Computed values

crystal & space group & functional & calculated band gap [eV] \\
\hline
CdCr$_{2}$PaO$_{8}$ & I-4m2 & HSE06 & 1.90 \\
C$_{34}$H$_{32}$CoN$_{6}$O$_{6}$ & P-1 & r2SCAN+rVV10 & 0.55 \\